DFT results

According to r²SCAN+U+rVV10, K4VBr6 (Im-3m) has a net magnetic moment μ of 0.0 Bohr magnetons per atom.
At the HSE06 level, cubic antiperovskite Sr3SbN shows a net magnetic moment μ of 0.0 Bohr magnetons per atom.
At the r²SCAN+D3 level, Hg2Cl (R-3m) shows a net magnetic moment μ of 0.0 Bohr magnetons per atom.
According to r2SCAN, HfTaN2 (R-3m) has a net magnetic moment μ of 0.0 Bohr magnetons per atom.
According to r²SCAN+rVV10, CsAgHg2I6 (P1) has a net magnetic moment μ of 0.0 Bohr magnetons per atom.
According to r2SCAN, C36 ScFe2 (P63/mmc) (remark: the magnetic order is undecided) has a net magnetic moment μ of 1.1 Bohr magnetons per atom.
At the r2SCAN level, ScPt2Cd (Fm-3m) shows a net magnetic moment μ of 0.0 Bohr magnetons per atom.
According to PBE, Lu4O4SeS (P2/m) has a net magnetic moment μ of 0.0 Bohr magnetons per atom.
According to r2SCAN, LiTlSr2O4 (P2/m) has a net magnetic moment μ of 0.0 Bohr magnetons per atom.
At the PBE level, Li5AlSi2 (P-6m2) shows a net magnetic moment μ of 0.0 Bohr magnetons per atom.
At the r²SCAN+D4 level, C3N2S6 (P1) shows a net magnetic moment μ of 0.0 Bohr magnetons per atom.
At the r²SCAN+rVV10 level, CsSbS2 (C2/c) shows a net magnetic moment μ of 0.0 Bohr magnetons per atom.